{"compound": "Ag2 Al6 Co3 Ni1", "space_group": "I4mm", "method": "MACE-MPA-0 (machine-learned potential)", "formation enthalpy [eV per atom]": -0.4}
{"compound": "Sc2TeSe", "space_group": "P63/mmc", "method": "PET-OMat-S (machine-learned potential)", "volume [Å^3/atom]": 23}
{"compound": "C1 N1 Nb2", "space_group": "Imm2", "method": "DFT (PBEsol)", "density of states within about 0.4 eV of the Fermi energy [states/eV per atom]": 0.493}
{"compound": "CuGeF6", "space_group": "P-1", "system": "neutral F vacancy (site 2 of 3), 32-atom cell", "method": "r2SCAN+D3(BJ)-ATM", "total magnetization of the cell [Bohr magnetons]": 3, "maximum local spin moment [Bohr magnetons]": 0.695}
{"compound": "Ba1 Co1 O6 Pb1 U1", "space_group": "F-43m", "method": "PBEsol+SOC", "remark": "doubtful", "calculated band gap [eV]": 0.0}
{"compound": "TiRh3", "space_group": "Pm-3m", "system": "W substituting for Ti, 1 in 8", "method": "DFT (r2SCAN)", "density of states within about 0.4 eV of the Fermi energy [states/eV per atom]": 0.753}
{"compound": "Ba2 Cu3 O5", "space_group": "Cmmm", "method": "DFT (r2SCAN)", "crystal density [g/cm3]": 6.054, "avg. NN distance rNN [Å]": 2.081, "cell parameter a [Å]": 3.983, "lattice parameter b [Å]": 19.52, "unit cell dimension c [Å]": 3.848, "avg. distance from Ba to its 8 NNs [Å]": 2.773}
{"compound": "SrCaZnAs2", "space_group": "Cmc21", "method": "DFT (PBEsol)", "polycrystalline shear wave velocity [km s⁻¹]": 2.589, "Debye temperature from elastic constants [K]": 295.0}
{"compound": "Cu2 Sc1 Si1", "space_group": "Cmcm", "method": "HISS", "density of states within about 0.4 eV of the Fermi energy [states/eV per atom]": 0.322}
{"compound": "Ag1 S3 Sc1 Se1 Ti1", "space_group": "C2/m", "method": "PET-OMAD-S (machine-learned potential)", "volume [Å^3/atom]": 20}
{"compound": "Fe6 Mn1 Ni1 Pt2", "space_group": "P4mm", "method": "DFT (PBEsol)", "remark": "doubtful", "formation enthalpy [eV per atom]": 0.0}
{"compound": "CmCl3", "space_group": "P63/m", "method": "HSE12", "calculated band gap [eV]": 5.9}